First-principles data

* Co7Fe8Ni in R3m: GGA-PBEsol mean spin polarisation of a current that phonons alone scatter 96 %, largest spin polarisation along any direction of a current that phonons alone scatter 96 %, size of the mean spin polarisation of a current that phonons alone scatter 96 %, phonon-limited resistivity at 300 K along the best direction 3.03 μΩ cm
* Co7Pt6 in R-3m: GGA-PBEsol mean spin polarisation of a current that phonons alone scatter 93 %, largest spin polarisation along any direction of a current that phonons alone scatter 94 %, size of the mean spin polarisation of a current that phonons alone scatter 93 %, phonon-limited resistivity at 300 K along the best direction 8.70 μΩ cm
* FeGdNi2 in P6_3/mmc: GGA-PBEsol mean spin polarisation of a current that phonons alone scatter -83 %, largest spin polarisation along any direction of a current that phonons alone scatter 85 %, size of the mean spin polarisation of a current that phonons alone scatter 83 %, phonon-limited resistivity at 300 K along the best direction 57.94 μΩ cm
* Fe4Ge in I4/m: GGA-PBEsol mean spin polarisation of a current that phonons alone scatter 73 %, largest spin polarisation along any direction of a current that phonons alone scatter 75 %, size of the mean spin polarisation of a current that phonons alone scatter 73 %, phonon-limited resistivity at 300 K along the best direction 16.92 μΩ cm
* Co3Ni7 in C2/m: GGA-PBEsol mean spin polarisation of a current that phonons alone scatter 93 %, largest spin polarisation along any direction of a current that phonons alone scatter 95 %, size of the mean spin polarisation of a current that phonons alone scatter 93 %, phonon-limited resistivity at 300 K along the best direction 1.93 μΩ cm
* Co3FeNi4 in P4/mmm: GGA-PBEsol mean spin polarisation of a current that phonons alone scatter 89 %, largest spin polarisation along any direction of a current that phonons alone scatter 89 %, size of the mean spin polarisation of a current that phonons alone scatter 89 %, phonon-limited resistivity at 300 K along the best direction 1.95 μΩ cm
* FeNi2Pt in P4_2/mmc: GGA-PBEsol mean spin polarisation of a current that phonons alone scatter 90 %, largest spin polarisation along any direction of a current that phonons alone scatter 92 %, size of the mean spin polarisation of a current that phonons alone scatter 90 %, phonon-limited resistivity at 300 K along the best direction 4.19 μΩ cm
* low-temperature phase BiMn: GGA-PBEsol mean spin polarisation of a current that phonons alone scatter 58 %, largest spin polarisation along any direction of a current that phonons alone scatter 79 %, size of the mean spin polarisation of a current that phonons alone scatter 58 %, phonon-limited resistivity at 300 K along the best direction 13.15 μΩ cm
* FeGdNi4 in Pmma: GGA-PBEsol mean spin polarisation of a current that phonons alone scatter -75 %, largest spin polarisation along any direction of a current that phonons alone scatter 80 %, size of the mean spin polarisation of a current that phonons alone scatter 75 %, phonon-limited resistivity at 300 K along the best direction 14.86 μΩ cm
* Ni7Zn in Fm-3m: GGA-PBEsol mean spin polarisation of a current that phonons alone scatter 64 %, largest spin polarisation along any direction of a current that phonons alone scatter 64 %, size of the mean spin polarisation of a current that phonons alone scatter 64 %, phonon-limited resistivity at 300 K along the best direction 3.27 μΩ cm
* FeMg4Rh5 in P4/mmm: GGA-PBEsol mean spin polarisation of a current that phonons alone scatter 18 %, largest spin polarisation along any direction of a current that phonons alone scatter 36 %, size of the mean spin polarisation of a current that phonons alone scatter 18 %, phonon-limited resistivity at 300 K along the best direction 5.55 μΩ cm
* Co2FeNi3Pt3 in Imm2: GGA-PBEsol mean spin polarisation of a current that phonons alone scatter 87 %, largest spin polarisation along any direction of a current that phonons alone scatter 92 %, size of the mean spin polarisation of a current that phonons alone scatter 87 %, phonon-limited resistivity at 300 K along the best direction 3.71 μΩ cm